We ran HSE06 + SOC on electrons in orthorhombic Ag3PTe4 (#31) and found that its maximum S²σ/τ at 300 K is 7.5 ×10¹⁰ W/(m K² s), its maximum S²σ/τ at 600 K is 20 ×10¹⁰ W/(m K² s) and its maximum S²σ/τ at 900 K is 28 ×10¹⁰ W/(m K² s).

We ran r2SCAN+U+rVV10 on monoclinic F4Mn (#14) and found that its one-dimensional rms displacement of Mn atoms at 298 K is 0.099 Å and its one-dimensional rms displacement of F atoms at 298 K is 0.128 Å.

We ran DFT (r2SCAN) on the Sb 3d core level of hexagonal HfLa3Sb5 (#193) (reference: antimony, in space group 166) and found that its binding energy with respect to EF is 527.21 eV, its core-level shift is -0.99 eV, its ΔBE (initial-state contribution) is -1.09 eV and its screening contribution to the core-level shift is 0.10 eV.

When rhombohedral CaCrF6 (#148) is calculated with PBEsol+U, the ε∞ is 2.45, the vibrational part of the static dielectric constant is 3.91, the refractive index is 1.57, the birefringence magnitude is 0.014, the electronic zero-frequency reflectivity R(0) is 0.049 and the electronic polarisability is 9.48 Å³ per formula unit.

When K3Na(SeO4)2 (C2/c) is calculated with DFT (r2SCAN), the maximum polar-mode LO frequency ωLO is 952 cm-1.

When orthorhombic ordered W0.5Mo0.5Te2 (#35) is calculated with r2SCAN+rVV10 and r2SCAN, the electron polaron coupling constant α is 0.070, the electron polaron binding energy is 2.0 meV, the effective mass of the electron polaron is 0.67 m₀ and the effective longitudinal optical phonon frequency is 29 meV.

When trigonal IrO6ScY (#163) (at 300 K) is calculated with DFT (r2SCAN), the lattice contribution to the thermal conductivity along a within one grain of size 100 nm is 4.7 W/m·K, the lattice contribution to the thermal conductivity along b within one grain of size 100 nm is 4.7 W/m·K and the κL along c in a single 100 nm grain is 3.9 W/m·K.

When tetragonal AlCuTe4Zn2 (#121) is calculated with r2SCAN + SOC, the intrinsic σ/τ at 900 K is 0.00036 ×10¹⁸ per Ω m s.

We ran r2SCAN+rVV10 and r2SCAN on monoclinic As2BCs3 (#15) and found that its frequency of the strongest IR mode is 998 cm-1, its intensity of the strongest IR band is 1378 km/mol, its total infrared intensity is 1788 km/mol and its maximum polar-mode LO frequency ωLO is 1025 cm-1.

We ran DFT (r2SCAN) on cubic AlFeHfRh (#216) (at 300 K) and found that its cubic-to-harmonic force ratio in percent at classical thermal displacements is 10, its percent 4-phonon contribution to τ⁻¹ of heat-carrying phonons is 2 and its coherences' conductivity κC as a percentage of total lattice thermal conductivity is 0.00.

We ran r2SCAN + SOC on holes in rhombohedral KP3Zn4 (#166) (remark: The undoped crystal's own electrons and holes change the coefficient by 10 μV/K or more up to 10¹⁸ per cm³ at 600 K and up to 10¹⁹ at 900 K, and the second set's often at heavier doping and lower temperature too. Those values, of which some even have their sign reversed, hang on the gap, and on giving electrons and holes the same relaxation time. r2SCAN usually makes a gap too narrow. HSE06 gives these bands a gap of 1.17 eV) and found that its Seebeck coefficient S at T = 300 K and doping concentration 1e+18 cm⁻³ is 504 μV/K, its Seebeck coefficient S at T = 300 K and doping concentration 1e+19 cm⁻³ is 310 μV/K, its Seebeck coefficient S at T = 300 K and doping concentration 1e+20 cm⁻³ is 136 μV/K and its Seebeck coefficient S at T = 300 K and doping concentration 1e+21 cm⁻³ is 23 μV/K.

We ran r2SCAN+U on Ba2MnZrO6 (Fm-3m) and found that its one-dimensional rms displacement of Ba atoms at 298 K is 0.068 Å, its one-dimensional rms displacement of Mn atoms at 298 K is 0.051 Å, its one-dimensional rms displacement of Zr atoms at 298 K is 0.054 Å and its one-dimensional rms displacement of O atoms at 298 K is 0.074 Å.